At the BEEF-vdW level, monoclinic ordered Y2ZrAs2.5P0.5 (No. 8) (remark: doubtful: it includes the strain energy of another functional's geometry) shows a heat of formation of -1.4 eV per atom.

When CdSe (hexagonal, P63mc) is measured, the electron affinity is 4.95 eV. According to GGA-PBEsol, the (0 0 1) surface plane of tetragonal CdSe (cadmium(II) selenide) (No. 136) (slab thickness = 6.5 Å) has an electron affinity (EA) of 4.1 eV.

According to mTASK, the (10-10) surface plane of rhombohedral Mg5Y (No. 155) (slab thickness = 4.8 Å) has an electron work function of 3.4 eV.

At the PET-OMAD-S (machine-learned potential) level, tetragonal Cs2GeCl4Br2 (No. 139) shows an elastic stiffness c44 of 7.86 GPa, a VRH Poisson's ratio of 0.251, a polycrystalline longitudinal elastic wave velocity vl of 2.268 km/s, a transverse sound velocity vt of the polycrystalline aggregate of 1.308 km/s and a Debye temperature from elastic constants of 137.9 K.